Calculated properties

| formula | space group | case | theory | magnetic-ion share of the DMFT DOS at the gap edge where that share is smaller (0 if gapless or if a wide band sets the gap) [%] |
|---|---|---|---|---|
| cubic Co₇Rh | #225 | double counting: fixed, bands: pbesol, kelvin: 600 | PBEsol+DMFT at 600 K with a fixed double counting | 0.00 |
| tetragonal TcMn₂Os | #123 | double counting: fixed, kelvin: 600 | PBEsol+DMFT at 600 K with a fixed double counting | 0.00 |